{"compound": "wurtzite AlP", "space_group": "No. 186", "lab value": "AlP (F-43m): smallest direct gap = 3.6 eV (298 K)", "method": "LDA", "calculated direct gap Eg,dir [eV]": 2.267}
{"compound": "cubic GaSb", "system": "ε_biax = +1.6% in the (111) plane", "lab value": "unstrained GaSb (sphalerite, F-43m): band gap = 0.7 eV", "method": "SCAN0", "calculated direct gap Eg,dir [eV]": 1.095}